Computed values

amorphous In-Zn mixed oxide with a molar In-to-Zn ratio of 2:1, O atom (neighbours In at 2.09 Å (which has 4 O), In at 2.17 Å (6 O), In at 2.24 Å (6 O), In at 2.31 Å (6 O)), quenched structure 1, no defects, broadening of 1 eV, energy axis shifted so the ZnO peak matches experiment / LAK with a full core hole on r2SCAN geometries (remark: not checked against measurements; a learned potential made the glass) / peak cross-section of the O K-edge absorption (1st of 2 peaks): 0.91 Mb / peak cross-section of the O K-edge absorption (2nd of 2 peaks): 0.86 Mb